Calculations on CuGaS2 (P4/mmm) (on the lattice of CuGaSe2) with PBEsol yield an average nearest-neighbor distance ⟨d_NN⟩ of 2.592 angstrom and an average S-site bond length (6 nearest neighbors) of 2.615 angstrom.
With r2SCAN, we obtain for Ge1 N4 Pb1 Si1 (Pm, no. 6) a computed direct band gap of 0.812 eV.